r²SCAN+rVV10 gives a Hf atom (in Cl2Hf; bonded to 2 Cl, and to 3 O of the surface) of the adsorbed product of the step O-H* + O-HfCl3* → (O)2HfCl2* + HCl (earlier: HfCl4 binds at O-H and loses Cl as HCl) on hydroxylated m-HfO2(001) slab with 7.6 bridge-bonded OH per nm² of surface (surface coverage 0.95 nm⁻²) (remark: the product may have lower forms) a Hf-Cl bond length (min) of 2.36 Å, a max. Hf-Cl bond distance of 2.50 Å, a shortest Hf–O bond length to the surface of 1.97 Å, a largest Hf(adsorbate)–O(surface) bond distance of 2.01 Å and a vertical distance above the highest heavy atom of the adsorbate-free surface of 0.9 Å.